DFT results

[transition-state theory on rev-vdW-DF2//r2SCAN+rVV10] a-Si3N4 slab terminated by NH2 (4.3 nm⁻²) and NH (4.3 nm⁻²), reaction [CH3O3S]* + HfCp(NMe2)3 → NMe2* + [CH3O3S]Hf(C5H5)(NMe2)2 (HfCp(NMe2)3 = (cyclopentadienyl)tris(dimethylamido)hafnium) at a full inhibitor layer of methanesulfonic acid (bound by MeSO3H + NH2* → CH3SO3* + NH3; 3.4 per nm²), less one molecule per cell,, supercell area 1.16 nm², p_gas = 10 Pa (remark: not checked against measurements; a higher saddle may lie on the way; an unconfirmed saddle; its edge-sharing tetrahedra may be unusually reactive; one patch of a glass that a learned potential made; the slab has a lower form; with estimated vibrations): log10 of the rate constant of the reaction from the adsorbed state in s⁻¹ (250 °C) = -20.4
[transition-state theory on rev-vdW-DF2//r2SCAN+rVV10] a-Ta2O5 (4.7 OH/nm²), reaction [C5H7O2]* + MoCl5 → Cl* + [C5H7O2]MoCl4* at a full inhibitor layer of acetylacetone (enol) (bound by Hacac + OH* → C5H7O2* + H2O; 3.1 per nm²), less one molecule per cell,, supercell area 1.27 nm², p_gas = 10 Pa (remark: not checked against measurements; one patch of a glass that a learned potential made; the slab has a lower form; with estimated vibrations): log10 of the rate constant of the reaction from the adsorbed state in s⁻¹ (400 °C) = 2.1
[transition-state theory on optB88-vdW//r2SCAN+rVV10] bare W(110), reaction Hf(NMe2)4 → Hf(NMe2)3* + NMe2* (Hf(NMe2)4 = tetrakis(dimethylamido)hafnium) at a full inhibitor layer of trimethoxy(propyl)silane (bound by Si(nPr)(OMe)3 → SiC5H13O2* + CH2O* + ½ H2; 2.0 per nm²), 1.48 nm² cell, gas at 10 Pa (remark: not checked against measurements; the inhibitors move aside, over an unknown barrier; with estimated vibrations): log10 of the rate constant of the reaction from the adsorbed state in s⁻¹ (250 °C) = -8.6
[transition-state theory on rev-vdW-DF2//r2SCAN+rVV10] a-Al2O3 (7.2 OH/nm²), reaction O-H* + MoCl5 → O-MoCl4* + HCl at a full inhibitor layer of butylphosphonic acid (bound by BuPO3H2 + OH* → PC4H10O3* + H2O; 5.4 per nm²), supercell area 1.11 nm², p_gas = 10 Pa (remark: not checked against measurements; from a constrained structure, not a true saddle; one patch of a glass that a learned potential made; the reference layer relaxed to a lower form; the slab has a lower form; with estimated vibrations): log10 of the rate constant of the reaction from the adsorbed state in s⁻¹ (400 °C) = -61.3
[transition-state theory on optB88-vdW//r2SCAN+rVV10] amorphous SiO2 with 4.1 OH per nm², reaction O-H* + RuO4 → O-RuO3(OH)* at a full inhibitor layer of butyltrihydroxysilane (bound by Si(nBu)(OH)3 + H* → SiC4H11O2* + H2O; 2.8 per nm²), 1.45 nm² cell, gas at 10 Pa (remark: not checked against measurements; one patch of a glass that a learned potential made; the slab has a lower form; with estimated vibrations): log10 of the rate constant of the reaction from the adsorbed state in s⁻¹ (250 °C) = -1.8
[transition-state theory on optB88-vdW//r2SCAN+rVV10] bare Cu(111), reaction [C2H3O2]* + HfCp(NMe2)3 → NMe2* + [C2H3O2]Hf(C5H5)(NMe2)2* (HfCp(NMe2)3 = (cyclopentadienyl)tris(dimethylamido)hafnium) at a full inhibitor layer of acetic acid (bound by AcOH → C2H3O2* + ½ H2; 6.7 per nm²), less one molecule per cell,, 1.48 nm² cell, gas at 10 Pa (remark: not checked against measurements; an unconfirmed saddle; with estimated vibrations): log10 of the rate constant of the reaction from the adsorbed state in s⁻¹ (250 °C) = -2.1
[transition-state theory on ωB97M-V//r2SCAN+rVV10] a-HfO2 (6.7 OH/nm²), reaction O-H* + Hf(MeCp)2Me(OMe) → O-Hf(MeCp)2(OMe)* + CH4 (Hf(MeCp)2Me(OMe) = methoxo(methyl)bis(methylcyclopentadienyl)hafnium) at a full inhibitor layer of butanethiol (bound by BuSH + OH* → C4H9S* + H2O; 3.3 per nm²), supercell area 1.19 nm², p_gas = 10 Pa (remark: not checked against measurements; a surface atom is drawn up, over an unknown barrier; an unconfirmed saddle; one patch of a glass that a learned potential made; with estimated vibrations): log10 of the rate constant of the reaction from the adsorbed state in s⁻¹ (250 °C) = -16.0
[transition-state theory on rev-vdW-DF2//r2SCAN+rVV10] Si(110) at 1 ML H coverage (one H on every top-layer Si), reaction B2H6 → B2H5* + H* (opening one of the surface's Si-Si bonds), supercell area 1.25 nm², p_gas = 10 Pa (remark: this method missed its lab check on sticking probabilities; with estimated vibrations): log10 of the rate constant of the reaction from the adsorbed state in s⁻¹ (250 °C) = -12.9